Calculated properties

formula & space group & system & method & computed max. energy gap near EF [eV] & computed highest occupied to lowest unoccupied eigenvalue gap [eV] & measured \\
\hline
trigonal SiGe & P3̄m1 & -1.2% biaxial strain in the (0001) plane & DFT-HSE06 & 0.766 & 0.766 & Si0.5Ge0.5 (alloy, amorphous): optical gap 1.43 eV (film, hydrogenated a-Si,Ge:H, about 50 at.% Ge, magnetron sputtered, Tauc plot) \\